| formula | symmetry | theory | mean electron mass [electron masses] |
|---|---|---|---|
| Cl1 Er1 O4 W1 | C2/m | r²SCAN | 1.40 |
| C10H10OS | P-1 | r2SCAN+rVV10 | 3.50 |
| Bi2 Cs1 K1 Pt1 | Pmma | r2SCAN+rVV10 | 0.27 |
| Lu2ZnSe4 | Fd-3m | r2SCAN+rVV10 | 0.21 |
| Mg<sub>2</sub>CdBr<sub>6</sub>·12H<sub>2</sub>O | R-3 | r2SCAN+rVV10 | 0.54 |
| Li1 Mg1 N1 | Pnma | r²SCAN | 0.39 |
| Cs1 F5 Tl2 Zn1 | I4/mcm | r²SCAN | 0.50 |
| Cl1 Lu1 S1 | Pmmn | r2SCAN+rVV10 | 0.73 |
| Mn2 O6 Te1 | Pbcm | r2SCAN+U | 1.50 |
| Ag1 Ge1 In1 S4 | I-4 | r2SCAN+rVV10 | 0.27 |
| (H<sub>3</sub>O)Cl·5H<sub>2</sub>O | Pbcm | r2SCAN+rVV10 | 0.49 |
| Cl6 K1 Ru1 | R-3 | r2SCAN+rVV10 | 6.50 |